Computed values

| Compound | Symmetry | Case | Method | Remark | Result |
|---|---|---|---|---|---|
| RuAl | Pm-3m | Os migration by the vacancy mechanism, on Ru's site, paired with a vacancy of Ru | optB86b-vdW on r²SCAN geometries | not checked against measurements; activation energies built on it missed their lab check | barrier to long-range 3D migration 2.47 eV; energy of the highest solute–vacancy exchange transition state above the lowest-energy solute–vacancy pair 2.47 eV |
| Si(111) capped by a monolayer of Cl, one on each topmost Si | - | etch step (*Si)3SiCl + Br2(g) → (*Si)2SiBrCl + *SiBr (Br2 breaking the Si-Si back bond), 1.15 nm² cell | ωB97M-V//r²SCAN+rVV10 | not checked against measurements; an adsorbed atom ends beneath the surface | E_rxn at the lowest-energy site found, separated reactants → product 2.29 eV |
| Au segregant at the Σ3 (112)[11̄0] STGB in bcc Mo | - | one solute atom per 0.73 nm² | PBEsol | only its sign in r2SCAN was checked against measurements | Rice-Wang change in cleavage work per impurity atom (negative when embrittling), impurity left in place on cleavage -1.27 eV |
| α-cristobalite SiO2(101) with 4.9 single silanols per nm² | - | reaction O-WF3(OH)2* + H2O → O-WF2(OH)3* + HF (co-reactant's ligand exchange; following O-H* + WF6 → O-WF5* + HF and then O-WF5* + H2O → O-WF4(OH)* + HF and then O-WF4(OH)* + H2O → O-WF3(OH)2* + HF; the grafted W is bonded to one O of the surface), 1.63 nm² cell | r²SCAN+rVV10 | charges from the smooth valence density | net charge on the reacting W atom from Bader analysis of the transition state 3.19 e; net charge on the reacting F atom from Bader analysis of the transition state -0.79 e; net charge on the reacting O atom from Bader analysis of the transition state -1.26 e; net charge on the reacting H atom from Bader analysis of the transition state 0.69 e |
| adsorbed SiHI₂ on tetragonal MoSi₂(112) (Si termination, 6.5 Br/nm² preadsorbed) | - | 1.24 nm² cell | rev-vdW-DF2 | the surface itself rearranges; the layer rearranges into a higher form than its reference, and a lower one may exist; the layer has a lower arrangement that the search missed | shortest bond from adsorbate Si to surface Si 2.39 Å; largest I-Si bond length inside the adsorbate 2.48 Å; r(Si–H) within the adsorbate 1.49 Å |
| magnesium monoxide (MgO) | - | Hf(Mg) center, charge +1, spin 1/2, about D4h symmetry, nucleus: O with 5 Mg at 2.07 to 2.14 Å and 1 Hf at 2.17 Å, 2.17 Å from the atom with the most spin, mean of 4 alike | PBEsol on HSE06 geometries | not a gapped ground state in this method | ¹⁷O Fermi contact term -11.7 MHz; axial component of the ¹⁷O hyperfine tensor, (A∥ − A_iso)/2 -5.42 MHz; electric quadrupole interaction constant eQV_zz/h of O-17 0.69 MHz; Voronoi spin population of the atom 0.052 electrons |
| Al3Zr | I4/mmm | free-standing 1.94 nm thick (001) film, D023 structure, 13 atomic layers, both faces Al-terminated and cut 2.14 Å above the next Al/Zr layer | r2SCAN | - | density of states at the Fermi level 0.428 states/(eV atom) |
| amorphous HfO2 on monolayer MoS2 | - | O atom (bonded to 3 Hf at 2.07 to 2.24 Å; 0.0 Å from the defect's centre; 1.5 Å into the amorphous HfO2 from the interface) at an O dangling bond (backed by three Hf) (charge -1; 1.5 Å into the amorphous HfO2 from the interface) in a stack | HSE06 on HSE06+D3(BJ) geometries | one small model of the interface | net charge on O from ground-state IAO population analysis -0.82 e |
| gallium mononitride (GaN) | - | Cd(Ga)-Mg(Ga), charge -1, spin 1/2, about Cs symmetry, nucleus: N with 3 Ga at 1.90 to 1.93 Å and 1 Cd at 2.15 Å, 3.49 Å from the atom with the most spin, mean of 2 alike | HSE06 | - | ¹⁴N isotropic hyperfine coupling constant 2.75 MHz; nitrogen-14 anisotropic hyperfine parameter (A∥ − a)/2 3.25 MHz; ¹⁴N quadrupole coupling constant e²qQ/h -0.58 MHz; asymmetry parameter η 0.77; Voronoi spin population of the atom 0.060 electrons; Ns↑ − Ns↓ in the atom's PAW sphere 0.002 electrons |
| hydroxylated α-Al₂O₃(0001), with 15.3 bridging OH per nm² | - | reaction O-H* + Ti(C5Me5)(OMe)3 → O-Ti(C5Me5)(OMe)2* + MeOH (first ligand exchange), 1.37 nm² cell | r²SCAN+rVV10 | this method missed its lab check on barriers | E_act (adsorbed reactants → TS) 1.34 eV; barrier height measured from the separated reactants 0.22 eV; overall barrier for reaction and desorption, taken as the largest uphill energy difference from any earlier to any later state 1.34 eV |
| interstitial F in amorphous In-Ga-Zn oxide (In:Ga:Zn = 2:2:1) | - | at a site where it rests at charge -1 as a fluoride ion, with F bonded to Zn at 2.00 Å, In at 2.23 Å, In at 2.30 Å, Fermi level at the conduction band minimum, against ½F2 | HSE06 | a learned potential made the glass; not checked against measurements; one site in one model | formation energy in charge state -1 -3.85 eV |
| delta-ZnCl₂ (100) | - | reaction Zn(SMe2)* + 2 Cl* → Zn vacancy + ZnCl2(SMe2)(g) at a top Zn atom (originally bonded to 4 Cl), 1.82 nm² cell | HSE06-D3(BJ)//r²SCAN+rVV10 | not checked against measurements | energy to desorb the etch product 2.53 eV |